DFT results

compound & symmetry & functional & result \\
\hline
HgAu2Te2 & C2/m & r2SCAN+rVV10 & mean Bader basin volume V_Bader of Hg 25.3 Å³; mean Bader basin volume V_Bader of Au 28.8 Å³; mean Bader basin volume V_Bader of Te 30.8 Å³ \\
LaYAu4 & C2/m & r²SCAN & L* value 73; CIE 1976 a* coordinate 4; CIE b* 2; CIELAB chroma C* 4 \\